DFT results

a free-standing (100) slab of antipolar orthorhombic (Pbca) HfO2 with 6 cation layers (clean (2×1) slab, indexed to a 10.0 Å × 5.2 Å × 5.0 Å cell) was studied in HSE06 on r2SCAN+rVV10 geometries (remark: this method missed its lab check; the k-mesh can miss a band edge), where its E_vac − E_VBM(bulk) averaged over both surfaces equals 9.48 eV. an unsupported (100) nanosheet comprising 6 cationic layers of orthorhombic Pca21-ZrO2 (polar axis ∥ c, double-sided NH3 adsorption at 1 per 26 Å² per face) was studied in HSE06 on r2SCAN+rVV10 geometries (remark: this method missed its lab check; sensitive to the arrangement of H; the k-mesh can miss a band edge), where its E_vac − E_VBM(bulk) averaged over both surfaces equals 7.43 eV.